the gas-phase dissociative electron attachment e⁻ + MoCpCl(CO)2 → MoCp(CO)2 + Cl⁻; B2GP-PLYP-D3(BJ)//ωB97X-D3(BJ) (remark: not checked against measurements; a ground state's spin is unsure); thermodynamic threshold energy at 0 K 0.49 eV
gas-phase dissociative ionization e⁻ + PH2(OMe) → PH2 + OCH3⁺ (rearranged) + 2 e⁻; PBE0-D3(BJ)//ωB97X-D3(BJ) (remark: not checked against measurements); thermodynamic threshold energy at 0 K 10.53 eV
gas-phase dissociative electron attachment e⁻ + WCpH2 → WCpH + H⁻; B2GP-PLYP-D3(BJ)//ωB97X-D3(BJ) (remark: not checked against measurements; a ground state's spin is unsure); thermodynamic threshold energy at 0 K 2.34 eV
dissociative (e,2e) reaction of gas-phase TiF3Cl leading to neutral TiF2Cl and the F⁺ ion; PBE0-D3(BJ)//ωB97X-D3(BJ) (remark: not checked against measurements); thermodynamic threshold energy at 0 K 22.90 eV
the gas-phase dissociative electron attachment e⁻ + RuBr2(CO)3 → RuBr(CO)3⁻ + Br; B2GP-PLYP-D3(BJ)//ωB97X-D3(BJ) (remark: not checked against measurements); thermodynamic threshold energy at 0 K -0.64 eV
OsH3⁻ formation by electron attachment to gas-phase OsH4 with loss of a neutral hydrogen atom; B2GP-PLYP-D3(BJ)//ωB97X-D3(BJ) (remark: not checked against measurements; a ground state's spin is unsure); thermodynamic threshold energy at 0 K 1.79 eV
the gas-phase ion-pair formation e⁻ + GaMe2(Me-amd) → GaMe(Me-amd)⁺ + CH3⁻ + e⁻, Me-amd: N,N'-dimethylacetamidinato; r²SCAN-D4//ωB97X-D3(BJ) (remark: not checked against measurements); thermodynamic threshold energy at 0 K 8.42 eV
the gas-phase dissociative ionization e⁻ + TiCl3(NH2) → TiCl3⁺ + NH2 + 2 e⁻; r²SCAN-D4//ωB97X-D3(BJ) (remark: not checked against measurements); thermodynamic threshold energy at 0 K 12.16 eV
gas-phase ion-pair formation e⁻ + GeMe4 → GeMe3⁺ + CH3⁻ + e⁻; B2GP-PLYP-D3(BJ)//ωB97X-D3(BJ) (remark: not checked against measurements); thermodynamic threshold energy at 0 K 9.70 eV
gas-phase Ir(OAc)2⁺ production via e⁻ + Ir(OAc)3 → Ir(OAc)2⁺ + OAc + 2e⁻; B2GP-PLYP-D3(BJ)//ωB97X-D3(BJ) (remark: not checked against measurements); thermodynamic threshold energy at 0 K 11.36 eV
gas-phase dissociative ionization e⁻ + SeH(NEtMe) → SeH⁺ + NEtMe + 2 e⁻; CCSD(T)//ωB97X-D3(BJ) (remark: not checked against measurements); thermodynamic threshold energy at 0 K 11.79 eV
gas-phase dissociative ionization e⁻ + tBu-dad → (CH3)2CNCHCHNC(CH3)3 + CH3⁺ + 2 e⁻, parent molecule: 1,4-di-tert-butyl-1,4-diazabutadiene; B2GP-PLYP-D3(BJ)//ωB97X-D3(BJ) (remark: this method's mean absolute error is over its lab check's limit; spin-contaminated); thermodynamic threshold energy at 0 K 12.65 eV